Simulation summary

At the r²SCAN+rVV10 level, AsH₃ adsorbed on bare rutile-phase SnO₂(110) (molecular adsorption, coverage 0.78 nm⁻²) (remark: at best metastable, as a reacted form is lower in r2SCAN+rVV10) shows a surface deformation energy of 0.20 eV, a deformation energy of the adsorbate of 0.17 eV, an adsorbate-surface interaction energy relative to the deformed fragments of -1.50 eV, an adsorption energy contribution from nonlocal vdW correlation of -0.23 eV, a zero-point energy change upon adsorption (ΔZPE) of 0.08 eV and a highest adsorbate harmonic frequency of 2311 1/cm. According to LAK on r²SCAN geometries, GaN (P63mc) with Si on 2.78% of the Ga sites (1.2×10²¹ cm⁻³) (periodic array of neutral dopants, at the undoped r2SCAN lattice, no spin-orbit coupling) (remark: the same calculation in HSE06 missed its lab check) has a Fermi level relative to the valence band maximum of 3.965 eV, a blue shift of the absorption edge of 1.450 eV, an electron optical effective mass of 0.464 m_e and a bare plasma energy of 1.90 eV.